DFT results

Task: estimate the HSE06 result for Mg6SnO8 (Fm-3m) (+0.75% biaxial strain in the (001) plane).
Answer: theoretical direct gap E_g,dir 5.505 eV, strain energy 0.808 meV/atom and mean in-plane normal stress in the tension-positive convention 1.834 GPa

Task: estimate the PBEsol result for wurtzite zinc monosulfide (P63mc).
Answer: theoretical direct gap E_g,dir 2.155 eV
When it is measured, the band gap is 3.91 eV (2H, 2 K, gap at Gamma).

Q: What does B1WC give for Y2Sc3GaN6 (Pm)?
A: The theoretical direct gap E_g,dir is 1.269 eV.

Task: estimate the GW (G0W0 from HSE06) result for TiSn3S7Se (R3m) (+2% [0001] uniaxial strain, lateral dimensions fixed).
Answer: theoretical direct gap E_g,dir 1.718 eV

Task: estimate the QSGW result for BaSrScSbO6 (R3).
Answer: theoretical direct gap E_g,dir 7.136 eV

Task: estimate the DD-RSH-CAM result for AuScSe2 (P3m1) (on the lattice of AgScSe2).
Answer: theoretical direct gap E_g,dir 1.624 eV

Task: estimate the HSE06 result for ordered ZnSe0.125Te0.875 (Pmm2) (strained +1.2% in shear between [100] and [001]).
Answer: theoretical direct gap E_g,dir 1.965 eV and 50th-percentile optical transition energy 5.436 eV

Q: What does LDA give for GaAl5As6 (Pmm2) (-1.2% (001) biaxial strain)?
A: The theoretical direct gap E_g,dir is 1.318 eV.